First-principles data

formula & space group & case & theory & remark & formation energy [eV] \\
\hline
zincblende gallium phosphide & F-43m & neutral gallium-on-phosphorus antisite, 32-site supercell, μ_Ga at the Ga-rich limit & r²SCAN+D3(BJ) & doubtful: it includes the strain energy of another functional's geometry & 2.12 \\
beta-GaS & P63/mmc & neutral Ga-on-S antisite, 32-atom cell, S-rich & PBE+D3 & doubtful: it includes the strain energy of another functional's geometry & 5.00 \\
triclinic BiSbSeTe2 & P1 & neutral interstitial tellurium, 30-atom cell, μi = μi(pure element) & r²SCAN+rVV10 & doubtful: it includes the strain energy of another functional's geometry & 1.78 \\
ZrO2 & Pnma & neutral O vacancy (2-fold site), 24-atom cell, O-rich & SevenNet-0 (machine-learned potential) & - & 5.75 \\
monoclinic ordered Cd0.5Zn0.5WO4 & P2 & neutral vacant oxygen site (site 2 of 4), 24-atom cell, μi = μi(pure element) & GGA-PBEsol & - & 4.90 \\
BiSb3Te6 & - & neutral vacant tellurium site (site 1 of 6) in a sheet, 20-atom cell, μi = μi(pure element) & GGA-PBEsol & - & 1.21 \\
rhombohedral AlInO3 & R32 & neutral vacant indium site, 40-atom cell, μi = μi(pure element) & vdW-DF-C09 & - & 7.49 \\
wurtzite ZnSe & P63mc & neutral Se vacancy, 36-atom cell, Se-rich & PET-OMat-S (machine-learned potential) & - & 3.49 \\